## Sb8Se3S9 in P-1, F on Se's site, site 2i at 0.27 0.3 0.29, in the growth that favours it most
r²SCAN+rVV10 with HSE06 band edges results
formation energy with the Fermi level at midgap: 0.35 eV

## PtP2O6 in Pmna, (010) surface, ending in half a plane of Pt over 2 O, from the bulk band edges
r2SCAN meta-GGA results
electron affinity (EA): 5.0 eV

## SrAs2O6 in P-31m, Ni on As's site, in the growth that favours it most
r²SCAN with HSE06 band edges results
formation energy with the Fermi level at midgap: 1.82 eV

## orthorhombic Ag(AsF6)F(001) in Pnma, terminated by 2 F (out of AsF2), with F, As (out of AsF2) and F beneath
r2SCAN meta-GGA results
displacement of surface fluorine atoms away from the middle of the slab: -0.21 Å

## ScOCl in Pmmn, (001) surface, ending in Cl over Sc
r²SCAN+rVV10 results
surface formation energy: 0.1 J m-2

## tetragonal ScZn12 in I4/mmm, neutral vacancy on the zinc sublattice, Wyckoff site 8f, x = 0.25, y = 0.25, z = 0.25, Zn-rich chemical potential
r2SCAN meta-GGA results
E_f: 0.6 eV

## cubic CdZn3Te4 in P-43m, cobalt atom occupying a zinc lattice site, Δμ at the growth limit of lowest defect ΔHf
r²SCAN+rVV10 with HSE06 band edges results
ΔEf(q = +1) with the Fermi energy at the VBM: 0.95 eV
ΔEf(q = 0) with the Fermi energy at the VBM: 0.43 eV
ΔEf(q = -1) with the Fermi energy at the VBM: 1.80 eV
ΔEf(q = -2) with the Fermi energy at the VBM: 4.79 eV

## tetragonal ErPO4 in I41/amd, nitrogen atom occupying an oxygen lattice site
HSE06 hybrid DFT results
remark: 4f levels left out
E(+/0) - E_VBM: 1.36 eV
E_CBM - E(+/0): 6.72 eV
E(0/−) - E_VBM: 2.85 eV
E_CBM - E(0/−): 5.24 eV

## tetragonal La3Nb2N5Se2(103) in I4/mmm, terminated by half a plane of La, with Se beneath
r2SCAN meta-GGA results
isotropic part of the surface stress tensor (positive for tension): 2.3 N/m

## orthorhombic BaSr2Ga2 in Cmc21
r²SCAN+rVV10 results
computed electronic band gap of a single layer: 0.00 eV

## trigonal Zn2SeS in P3m1, sulfur interstitial, Δμ at the growth limit of lowest defect ΔHf
r²SCAN with HSE06 band edges results
formation energy with the Fermi level at midgap: 2.16 eV

## chalcopyrite CuGaSe2 in I-42d, Ga vacancy
r²SCAN with HSE06 band edges results
remark: further charges may be stable
E(0/−) - E_VBM: 0.03 eV
E_CBM - E(0/−): 1.32 eV
E(−/2−) - E_VBM: 0.33 eV
E_CBM - E(−/2−): 1.02 eV
E(2−/3−) - E_VBM: 0.63 eV
E_CBM - E(2−/3−): 0.72 eV